Calculated properties

gas-phase reaction MoCl5 + SiH(OSiH3)3 → Mo(Si(OSiH3)3)Cl4 + HCl, second reactant: a molecular model of a hydride; surface modeled: silica
functional: transition-state theory with Eckart tunneling on ωB97M-V//ωB97X-D3(BJ)
remark: not checked against measurements; another of the model's groups binds in the highest saddle, which may lie too low
log10 of the reaction probability per collision (100 °C, high-pressure limit): -15.3
log10 of the reaction probability per collision (200 °C, high-pressure limit): -13.5
log10 of the reaction probability per collision (300 °C, high-pressure limit): -12.2
log10 of the reaction probability per collision (400 °C, high-pressure limit): -11.3